Simulation summary

According to DFT-PBEsol, BaZnGa2Ge (space group I-4m2) (remark: without LO-TO splitting) has a highest zone-center phonon frequency of 196 cm⁻¹.
According to PET-OMAD-S (machine-learned potential), Ca2AuSb (space group Fm-3m) (remark: without LO-TO splitting) has a highest zone-center phonon frequency of 182 cm⁻¹.
At the SevenNet-0 (machine-learned potential) level, Li2GeSeTe (space group P21/m) (remark: without LO-TO splitting) shows a highest zone-center phonon frequency of 332 cm⁻¹.
According to EAM (force field), CuMgPd2 (space group Fm-3m, no. 225) (remark: without LO-TO splitting) has a highest zone-center phonon frequency of 343 cm⁻¹.
According to DFT-PBEsol, ordered Hf0.5Zr0.5WV2Ge2 (space group I4mm, no. 107) (remark: without LO-TO splitting) has a highest zone-center phonon frequency of 328 cm⁻¹.
According to DFT-PBEsol, Y2Cu3Al (space group Cm) (remark: without LO-TO splitting) has a highest zone-center phonon frequency of 305 cm⁻¹.
According to DFT (LDA), MoSi2-type AlAu2 (remark: without LO-TO splitting) has a highest zone-center phonon frequency of 219 cm⁻¹.
At the DFT-PBEsol level, ordered Sc0.2Ga0.4Al0.4N (space group R3m, no. 160) ((0001) biaxial strain, ε = -1%) (remark: without LO-TO splitting) shows a highest zone-center phonon frequency of 791 cm⁻¹.